First-principles data

| Compound | Symmetry | Functional | Result |
|---|---|---|---|
| monoclinic Na$_3$Pu$_2$VSe$_6$ | C2/m | r2SCAN | occupied Se 4p band centre relative to E$_F$ -2.66 eV |
| cubic Pa$_3$As$_4$ | I$\bar{4}$3d | r2SCAN | occupied As 4p band centre relative to E$_F$ -3.12 eV |
| monoclinic La$_6$SbSe$_5$ | C2/m | r²SCAN+rVV10 | occupied Sb 5p band centre relative to E$_F$ -2.52 eV; number of 4p electrons per selenium atom in filled states 4.5; occupied Se 4p band centre relative to E$_F$ -4.40 eV |
| hexagonal MgTi$_4$SnC$_2$ | P$\bar{6}$m2 | r2SCAN | occupied C 2p band centre relative to E$_F$ -3.59 eV |
| La3MgBi5 | P63/mcm | r²SCAN+rVV10 | occupied Bi 6p band centre relative to E$_F$ -2.06 eV |
| Sn4SbTe5 | I4/m | r²SCAN+rVV10 | occupied Sb 5p band centre relative to E$_F$ -3.70 eV; number of 5s electrons per tellurium atom in filled states 1.8; occupied Te 5s band centre relative to E$_F$ -12.03 eV; number of 5p electrons per tellurium atom in filled states 4.2; occupied Te 5p band centre relative to E$_F$ -3.61 eV |
| monoclinic ordered SnTe$_{0.5}$Se$_{0.25}$S$_{0.25}$ | P2/m | r²SCAN+rVV10 | occupied Te 5p band centre relative to E$_F$ -3.41 eV; number of 4p electrons per selenium atom in filled states 4.5; occupied Se 4p band centre relative to E$_F$ -3.87 eV; number of 3p electrons per sulfur atom in filled states 4.6; occupied S 3p band centre relative to E$_F$ -3.87 eV |
| Ba2MgIn2Bi4 | C2/m | r²SCAN+rVV10 | occupied Bi 6s band centre relative to E$_F$ -11.09 eV; number of 6p electrons per bismuth atom in filled states 4.0; occupied Bi 6p band centre relative to E$_F$ -2.57 eV |
| monoclinic Sr$_2$CaUAs$_4$ | P2/m | r²SCAN+rVV10 | occupied As 4p band centre relative to E$_F$ -1.41 eV |
| tetragonal Y$_2$Ni$_3$PdP$_4$ | P$\bar{4}$m2 | r2SCAN | occupied P 3p band centre relative to E$_F$ -4.84 eV |
| monoclinic Y$_6$C$_2$PTe$_3$ | C2/m | r2SCAN | occupied Te 5s band centre relative to E$_F$ -11.97 eV; number of 5p electrons per tellurium atom in filled states 4.6; occupied Te 5p band centre relative to E$_F$ -3.56 eV |
| orthorhombic PuBi$_2$ | Cmcm | r²SCAN+rVV10 | occupied Bi 6p band centre relative to E$_F$ -2.69 eV |
| monoclinic La$_4$SnAsS$_2$ | P2/m | r²SCAN+rVV10 | occupied S 3p band centre relative to E$_F$ -4.27 eV |
| chalcopyrite TlCuS2 | I-42d | r2SCAN | occupied S 3p band centre relative to E$_F$ -3.84 eV |
| NaCePdSe3 | P21/m | r²SCAN+rVV10 | occupied Se 4p band centre relative to E$_F$ -2.65 eV |
| Sr2AuGaP | P21/m | r²SCAN+rVV10 | occupied P 3p band centre relative to E$_F$ -2.69 eV |